Within HSE06 on r2SCAN+rVV10 geometries, Y,Ta:Hf<sub>0.5</sub>Zr<sub>0.5</sub>O<sub>2</sub>, orthorhombic Pbcn, 6.25% Y + 6.25% Ta on cation sites (in-plane cell vectors of the polar phase's (001) plane scaled by 0% biaxial strain, own orientation of lowest energy, one special quasi-random Hf<sub>14</sub>Zr<sub>14</sub>Y<sub>2</sub>Ta<sub>2</sub>O<sub>64</sub> cell) (remark: not checked against measurements) is found to have a relative energy (polar Pca2_1 film = 0) of 25.5 meV per formula unit.
Within r²SCAN, ferroelectric orthorhombic (Pca2_1) Hf<sub>0.5</sub>Zr<sub>0.5</sub>O<sub>2</sub> with 1.56% uncompensated oxygen vacancies (per O site) (in-plane cell vectors of the polar phase's (111) plane scaled by 0% biaxial strain, own orientation of lowest energy, one special quasi-random Hf<sub>16</sub>Zr<sub>16</sub>O<sub>63</sub> cell) (remark: not checked against measurements) is found to have a relative energy (polar Pca2_1 film = 0) of 0.0 meV per formula unit.
Within PBEsol, La/Ta co-doped tetragonal ZrO<sub>2</sub> (P42/nmc) with 6.25% La and 6.25% Ta on the cation sites (in-plane cell vectors of the polar phase's (001) plane scaled by -2% biaxial strain, own orientation of lowest energy, one special quasi-random Zr<sub>28</sub>La<sub>2</sub>Ta<sub>2</sub>O<sub>64</sub> cell) (remark: the same calculation in r2SCAN+rVV10 missed its lab check) is found to have a relative energy (polar Pca2_1 film = 0) of -7.1 meV per formula unit.
Within r2SCAN+rVV10, polar orthorhombic (Pca21) Hf0.5Zr0.5O2 with Sr on 3.12% of the cation sites and compensating vacancies on 1.56% of the O sites (clamped to the polar phase's (001) plane at +1% biaxial strain, in its own lowest orientation, one quasi-random Zr16Hf15SrO63 cell) (remark: not checked against measurements) is found to have a relative energy (polar Pca2_1 film = 0) of -5.7 meV per formula unit.
Within HSE06 on r2SCAN+rVV10 geometries, polar orthorhombic (Pca21) Hf<sub>0.5</sub>Zr<sub>0.5</sub>O<sub>2</sub> (in-plane cell vectors of the polar phase's (101) plane scaled by +3% biaxial strain, own orientation of lowest energy, one special quasi-random Hf<sub>16</sub>Zr<sub>16</sub>O<sub>64</sub> cell) (remark: not checked against measurements) is found to have a relative energy (polar Pca2_1 film = 0) of 0.0 meV per formula unit.
Within r2SCAN+rVV10, tetragonal P42/nmc Hf<sub>0.5</sub>Zr<sub>0.5</sub>O<sub>2</sub> with Ce substituting 12.5% of the cations (in-plane cell vectors of the polar phase's (111) plane scaled by +2% biaxial strain, own orientation of lowest energy, one special quasi-random Hf<sub>14</sub>Zr<sub>14</sub>Ce<sub>4</sub>O<sub>64</sub> cell) (remark: this method missed its lab check; the tetragonal cell is distorted, and is tetragonal only on average) is found to have a relative energy (polar Pca2_1 film = 0) of 9.1 meV per formula unit.
antipolar orthorhombic (Pbca) HfO2 with Sc on 6.25% of the cation sites and compensating vacancies on 1.56% of the O sites (clamped to the polar phase's (001) plane at -1% biaxial strain, in its own lowest orientation, one quasi-random Hf30Sc2O63 cell) was studied in r²SCAN (remark: not checked against measurements), where its relative energy (polar Pca2_1 film = 0) equals -18.1 meV per formula unit.
Within HSE06 on r2SCAN+rVV10 geometries, Sn-doped polar orthorhombic HfO<sub>2</sub> (Pca2₁) with Sn on 6.25% of cation sites (in-plane cell vectors of the polar phase's (111) plane scaled by -2% biaxial strain, own orientation of lowest energy, one special quasi-random Hf<sub>30</sub>Sn<sub>2</sub>O<sub>64</sub> cell) (remark: not checked against measurements) is found to have a relative energy (polar Pca2_1 film = 0) of -0.7 meV per formula unit.
Sc-doped m-ZrO<sub>2</sub> (P21/c), 12.5 cat% Sc, with 3.12% compensating O vacancies (in-plane cell vectors of the polar phase's (001) plane scaled by +2% biaxial strain, own orientation of lowest energy, one special quasi-random Zr<sub>28</sub>Sc<sub>4</sub>O<sub>62</sub> cell) was studied in PBEsol (remark: not checked against measurements; the polar phase is strongly distorted), where its relative energy (polar Pca2_1 film = 0) equals -75.2 meV per formula unit.
polar orthorhombic (Pca21) HfO2 with Y on 6.25% of the cation sites and compensating vacancies on 1.56% of the O sites (clamped to the polar phase's (001) plane at +2% biaxial strain, in its own lowest orientation, one quasi-random Hf30Y2O63 cell) was studied in LDA (remark: not checked against measurements), where its relative energy (polar Pca2_1 film = 0) equals -14.4 meV per formula unit.
Within r²SCAN, O-deficient, N-doped monoclinic HfO<sub>2</sub> (P21/c), 3.12% of anion sites holding N and 1.56% of O sites empty for charge neutrality (Hf<sub>32</sub>O<sub>61</sub>N<sub>2</sub> supercell in its lowest-energy orientation, clamped to the +2% biaxially strained (111) plane of the polar phase) (remark: not checked against measurements) is found to have a relative energy (polar Pca2_1 film = 0) of -21.7 meV per formula unit.
vacancy-compensated Y-doped Pca2₁ Hf<sub>0.5</sub>Zr<sub>0.5</sub>O<sub>2</sub>, Y on 12.5% of cation sites and vacancies on 3.12% of O sites (in-plane cell vectors of the polar phase's (001) plane scaled by 0% biaxial strain, own orientation of lowest energy, one special quasi-random Hf<sub>14</sub>Zr<sub>14</sub>Y<sub>4</sub>O<sub>62</sub> cell) was studied in PBEsol (remark: not checked against measurements), where its relative energy (polar Pca2_1 film = 0) equals 0.0 meV per formula unit.
Within HSE06 on r2SCAN+rVV10 geometries, t-ZrO<sub>2</sub>:Ca (P42/nmc) with 6.25% Ca on the cation sublattice and 3.12% charge-compensating V_O on the O sublattice (in-plane cell vectors of the polar phase's (001) plane scaled by 0% biaxial strain, own orientation of lowest energy, one special quasi-random Zr<sub>30</sub>Ca<sub>2</sub>O<sub>62</sub> cell) (remark: the same calculation in r2SCAN+rVV10 missed its lab check; the polar phase is strongly distorted; the tetragonal cell is distorted, and is tetragonal only on average) is found to have a relative energy (polar Pca2_1 film = 0) of -4.6 meV per formula unit.
antipolar orthorhombic (Pbca) ZrO<sub>2</sub> doped with 12.5 cat.% Ga, charge-compensated by oxygen vacancies on 3.12% of the O sites (in-plane cell vectors of the polar phase's (001) plane scaled by 0% biaxial strain, own orientation of lowest energy, one special quasi-random Zr<sub>28</sub>Ga<sub>4</sub>O<sub>62</sub> cell) was studied in PBEsol (remark: not checked against measurements; the polar phase is strongly distorted), where its relative energy (polar Pca2_1 film = 0) equals 30.6 meV per formula unit.
Within LDA, t-ZrO<sub>2</sub>:Sr (P42/nmc) with 6.25% Sr on the cation sublattice and 3.12% charge-compensating V_O on the O sublattice (in-plane cell vectors of the polar phase's (111) plane scaled by -2% biaxial strain, own orientation of lowest energy, one special quasi-random Zr<sub>30</sub>Sr<sub>2</sub>O<sub>62</sub> cell) (remark: the same calculation in r2SCAN+rVV10 missed its lab check) is found to have a relative energy (polar Pca2_1 film = 0) of -43.0 meV per formula unit.
Within HSE06 on r2SCAN+rVV10 geometries, the orthorhombic antipolar polymorph of ZrO<sub>2</sub> with Pbca symmetry (polar-phase (101) in-plane lattice, ε<sub>∥</sub> = -3%, this phase in its lowest-energy epitaxial orientation) (remark: not checked against measurements) is found to have a relative energy (polar Pca2_1 film = 0) of -21.6 meV per formula unit.